{"compound": "ZnAu8Ag2", "space_group": "C2/m, #12", "method": "r2SCAN", "⟨ε2^inter⟩ (800–2500 nm)": 28}
{"compound": "Ca2Fe2Co3C4", "space_group": "Fmmm", "method": "r2SCAN", "⟨ε2^inter⟩ (800–2500 nm)": 22}
{"compound": "Cr3TiGe2C2", "space_group": "P3m1, #156", "method": "r2SCAN", "⟨ε2^inter⟩ (800–2500 nm)": 31}
{"compound": "MoV3Hf2", "space_group": "R-3m, #166", "method": "r2SCAN", "⟨ε2^inter⟩ (800–2500 nm)": 49}
{"compound": "Rh3Si2", "space_group": "P-3m1, #164", "method": "r2SCAN", "⟨ε2^inter⟩ (800–2500 nm)": 20}
{"compound": "GaRu6Ti5", "space_group": "Immm, #71", "method": "r2SCAN", "⟨ε2^inter⟩ (800–2500 nm)": 16}
{"compound": "RhNiTi4", "space_group": "P4/mmm, #123", "method": "r2SCAN", "⟨ε2^inter⟩ (800–2500 nm)": 43}
{"compound": "Sn2Cu2HfSc", "space_group": "P3m1, #156", "method": "r2SCAN", "⟨ε2^inter⟩ (800–2500 nm)": 18}
{"compound": "Co4Nd2Ba2O11", "space_group": "P2/m, #10", "method": "r²SCAN+U", "⟨ε2^inter⟩ (800–2500 nm)": 3.2}
{"compound": "PtV2N", "space_group": "P63/mmc, #194", "method": "r2SCAN", "⟨ε2^inter⟩ (800–2500 nm)": 51}
{"compound": "PtPdSb4", "space_group": "P21/c, #14", "method": "r2SCAN", "⟨ε2^inter⟩ (800–2500 nm)": 26}
{"compound": "Sn3Zn4CdSr2", "space_group": "P-4m2, #115", "method": "r2SCAN", "⟨ε2^inter⟩ (800–2500 nm)": 18}